Simulation summary

compound  system  method  remark  stable charge state at EF = VBM of β-Ga2O3 [e]  ground-state charge q at the n-type limit (EF = CBM) of β-Ga2O3 [e]
Ga vacancy near the interface of amorphous Al2O3 on β-Ga2O3(-201)  depth 2.3 Å in β-Ga2O3 (from interface 1)  TASK  one site in one model; shallow levels aren't counted; includes a wider rearrangement of the stack  2  -3